Computed values

Task: estimate the r2SCAN+SOC result for rhombohedral K2ThW3O12 in R-3m.
Answer: magnitude of the valence-band spin splitting 0.00 meV, α (VB spin splitting) 0.00 eV Å, spin splitting ΔCB 0.00 meV and CB spin-splitting coefficient α 0.00 eV Å